Simulation summary

Calculations on a sheet of SnSSe (+2% biaxial strain in its plane) with CHGNet 0.3.0 (machine-learned potential) yield a minimum optical phonon frequency ω_min at the Γ point (imaginary modes negative) of 103.7 cm⁻¹. In experiments on CaCl2 (Pnnm), the refractive index is 1.52 (at 589 nm, 298 K). Calculations on hydrophilite (calcium chloride) with DFT (PBEsol) yield a minimum optical phonon frequency ω_min at the Γ point (imaginary modes negative) of 45.41 cm⁻¹, an average electronic part of the relative permittivity of 2.891 and a n_avg (long-wavelength limit, mean over directions) of 1.700.